Calculated properties

fluorinated beta-Ga₂O₃(010), 11.6 F/nm², ligand transfer F* + BCl3 → Cl* + BFCl2, which hands Cl to a top Ga atom (originally bonded to 3 F and 2 O), 1.37 nm² surface cell by ωB97M-V//r2SCAN+rVV10 (remark: r2SCAN+rVV10 missed its lab check on barriers; a higher saddle may lie on the way; a more strongly bound state lies off this path; no saddle was found; the ligand ends on another atom; the surface is metastable, as it has a lower form) -> overall barrier (largest rise from any state to a later one, desorption included) 0.54 eV
outward H diffusion at Mo(100), adsorbate density 10.1 H nm⁻² (8/cell), subsurface-to-surface path of the weakest-bound atom between its lowest-energy sites, initial depth up to 2.15 Å, remaining adsorbates on the surface by RPBE on rescaled rev-vdW-DF2 geometries (remark: not checked against measurements; the saddle leads to a state with another adatom moved) -> overall barrier (without zero-point energy) 0.01 eV